Simulation summary

monoclinic Co1 Rh2 in C2/m, #12 was studied in r2SCAN meta-GGA, where its magnetic moment equals 1.18 μB per atom. tetragonal Pt6 Ti1 Y1 in P4/mmm, #123 was studied in HSE03 (remark: without LO-TO splitting), where its highest phonon wavenumber at q = 0 (without LO–TO splitting) equals 235 cm⁻¹. TaRh in Cmmm was studied in DFT-LDA (remark: doubtful: the average over energy may be far from the value at the Fermi level itself, and can even change the other way), where its DOS within ~0.2 eV of EF equals 0.838 states/eV per atom. Ta6Te in C2/c was studied in GGA-PBEsol, where its volume equals 19.2 Å^3/atom. Within GGA-PBEsol, hexagonal Bi2 Cu1 Zr6 in P-62m, #189 is found to have a ΔHf of -0.35 eV per atom. Within PBEsol+SOC, PuCoC2 in Amm2 (+2.25% biaxial strain in the (001) plane, other dimensions held) is found to have a magnetic moment of 1.09 μB per atom. Within TASK, delta-AuSn (uniaxial ε_[0001] = +1.5%, ε⊥ = 0) is found to have a DOS within ~0.2 eV of EF of 0.297 states/eV per atom and a Fermi velocity averaged over the Fermi surface of 13.03 10⁵ m/s. Within GGA-PBEsol, CrCoGe in P63/mmc is found to have a magnetic moment of 0.73 μB per atom. Within r2SCAN meta-GGA, tetragonal Fe8 V1 in I4/mmm, #139 (biaxially strained by +1.5% in the (001) plane, cell otherwise fixed) (remark: doubtful) is found to have a DOS within ~0.2 eV of EF of 0.535 states/eV per atom, a spin polarization near the Fermi level of -35.71 % and a largest atomic spin magnetic moment of 2.531 μ_B. Ti2Si3 in P-4c2 was studied in SCAN+rVV10 (remark: doubtful: it includes the strain energy of another functional's geometry), where its ΔHf equals -0.19 eV per atom. Bi-IV in Cmce, #64 was studied in optB88-vdW, where its DOS within ~0.2 eV of EF equals 0.552 states/eV per atom. Within HSE06@PBE, hexagonal C1 Sn1 in P63mc, #186 is found to have a calculated band-gap energy of 1.66 eV. cubic Hg3 Mn1 Se4 in P-43m, #215 (+1% (111) biaxial strain) was studied in HSE06 hybrid DFT, where its magnetic moment equals 0.62 μB per atom. monoclinic C3 Ge7 in Cm, #8 was studied in r2SCAN meta-GGA, where its average distance from the Ge site to its first coordination shell equals 2.226 Å. Within HSE06 hybrid DFT, cubic Mg1 O2 Sc6 Zn1 in Fm-3m, #225 (+1.6% (110) biaxial strain) is found to have a volume of 17.7 Å^3/atom. Within RPA@r2SCAN, hexagonal B3 Mn2 in P63/mmc, #194 is found to have a ΔHf of -0.21 eV per atom. tetra-auricupride (AuCu) (-3% (100) biaxial strain) was studied in HSE06 hybrid DFT, where its calculated band-gap energy equals 0.00 eV. trigonal Ba1 Fe1 O6 Pt1 in P-31c, #163 was studied in PBEsol+DMFT, where its calculated band-gap energy equals 0.00 eV. tetragonal B2 Ga1 N4 Sc1 in I-4m2, #119 was studied in HSE06 hybrid DFT, where its volume equals 10.4 Å^3/atom. Within MACE-MPA-0 (machine-learned potential), monoclinic Cd2 Pb4 Se3 Te3 in Cm, #8 (4.5 GPa) is found to have a volume of 27.9 Å^3/atom. Within HSE06+D3(BJ), monoclinic Pt3 S3 Se5 Sn1 in Pm, #6 (biaxially strained by +2% in the (001) plane, cell otherwise fixed) is found to have a calculated band-gap energy of 0.76 eV. tetragonal Ag2 Ca2 F2 S1 Te1 in P4mm, #99 was studied in r2SCAN+rVV10 (remark: without LO-TO splitting), where its highest phonon wavenumber at q = 0 (without LO–TO splitting) equals 326 cm⁻¹. Within N12, monoclinic Ba1 In4 Sb2 in C2/m, #12 (remark: doubtful: it relaxed to a cell whose proportions differ from the given one's by over 8%) is found to have a DOS within ~0.2 eV of EF of 0.370 states/eV per atom. Within DFT-LDA, triclinic C4H12Br6O4Ta2 in P-1, #2 is found to have a calculated smallest valence-to-conduction band gap at the same k-point of 2.486 eV.